DFT results

Q: What does r²SCAN+rVV10 give for monoclinic Ag2Ge3Te4 (space group C2/m)?
A: The electrons per atom (filled shells, Ag 4d) is 9.9, the band centre from the valence band top (filled shells, Ag 4d) is -4.57 eV, the electrons per atom (filled shells, Ge 4s) is 1.9, the band centre from the valence band top (filled shells, Ge 4s) is -7.37 eV, the electrons per atom (filled shells, Ge 4p) is 2.1 and the electrons per atom (filled shells, Te 5s) is 1.8.

Q: What does r2SCAN give for Cs2Mo2O5(HAsO4)2·H2O (space group P-1)?
A: The mean Bader basin volume (Cs) is 36.7 Å³, the mean Bader basin volume (Mo) is 9.2 Å³, the mean Bader basin volume (H) is 1.9 Å³, the mean Bader basin volume (As) is 7.5 Å³ and the mean Bader basin volume (O) is 16.9 Å³.

Q: What does r2SCAN give for monoclinic F5NaRbSc (space group C2/c)?
A: The energy above hull is 48 meV/atom, the cohesive energy is 4.93 eV/atom and the density is 3.01 g/cm³.

Q: What does r2SCAN give for Gd-155 Mossbauer data on tetragonal GdRu2Si2 (space group I4/mmm)?
A: The isomer shift against a source in SmPd3 (Gd) is 0.46 mm/s, the quadrupole coupling (Gd) is -8.51 mm/s, the field gradient Vzz (Gd) is -19.3 ×10²¹ V/m² and the field gradient's asymmetry (Gd) is 0.00.